Compound & Symmetry & Method & Remark & Result \\
\hline
KTbP4O12 & P21 & r²SCAN & signs depend on the cell's orientation & nonlinear optical coefficient d$_{22}$ -0.27 pm/V; nonlinear optical coefficient d$_{23}$ 0.24 pm/V; nonlinear optical coefficient d$_{16}$ 0.10 pm/V; nonlinear optical coefficient d$_{14}$ -0.09 pm/V \\
K2ZnCl4 & Pna21 & r²SCAN & signs depend on the cell's orientation & nonlinear optical coefficient d$_{31}$ -0.02 pm/V; nonlinear optical coefficient d$_{33}$ 0.02 pm/V; nonlinear optical coefficient d$_{32}$ 0.00 pm/V \\
Ca4AsNSe & I4mm & r²SCAN & signs depend on the cell's orientation & nonlinear optical coefficient d$_{31}$ -3.26 pm/V; nonlinear optical coefficient d$_{33}$ 0.50 pm/V \\
MnAlSi & No. 107 & r²SCAN & signs depend on the cell's orientation & nonlinear optical coefficient d$_{33}$ 76.6 pm/V; nonlinear optical coefficient d$_{31}$ -7.09 pm/V \\